Simulation summary

| compound | space group | theory | remark | result |
|---|---|---|---|---|
| HfTi5N4 | C2/m | r2SCAN | - | bulk elastic modulus 216 GPa |
| Nb-W-Mn compound Nb₆W₅Mn | Immm, no. 71 | r2SCAN | - | closest Nb–W contact distance 2.77 angstrom; closest Nb–Mn contact distance 2.79 angstrom |
| HoRu2SiC | Cmcm | r2SCAN | - | occupied C 2p band centre relative to EF -4.43 eV |
| NiRuP (nickel ruthenium phosphide) | F4̄3m, no. 216 | r2SCAN | - | average atomic basin volume of nickel from Bader analysis 10.7 Å³; average atomic basin volume of ruthenium from Bader analysis 15.1 Å³; average atomic basin volume of phosphorus from Bader analysis 12.3 Å³ |
| Hf-Ta-V compound HfTa₃V₈ | P3m1, no. 156 | r2SCAN | - | volume-normalised absorption cross-section of a small spherical particle in water over 400–700 nm 9.4 μm²/μm³; volume-normalised absorption cross-section of a small spherical particle in water over 700–1350 nm 3.4 μm²/μm³ |
| Sn₃GeO₅ | P2₁, no. 4 | r2SCAN | - | ∂Eg/∂p -69.9 meV/GPa; computed volume deformation potential of the band gap aV 2.56 eV; computed direct band gap deformation potential ∂Eg,dir/∂ln V 1.45 eV; B 36.7 GPa |
| Ti-Cr-Pd compound Ti₂CrPd | P4/mmm, no. 123 | r2SCAN | - | average atomic basin volume of titanium from Bader analysis 10.7 Å³; average atomic basin volume of chromium from Bader analysis 16.6 Å³; average atomic basin volume of palladium from Bader analysis 20.8 Å³ |
| Ca-Ag-Au-Zn compound Ca₂AgAu₃Zn₄ | P4̄m2, no. 115 | r2SCAN | metallic, and in good metals electrons carry most of the heat | B/G 4.93; longitudinal acoustic velocity 3.35 km s⁻¹; transverse sound velocity 1.34 km s⁻¹; Debye-averaged speed of sound 1.52 km s⁻¹; Debye temperature (ΘD) 167 K; minimum lattice thermal conductivity κ_min 0.46 W/mK |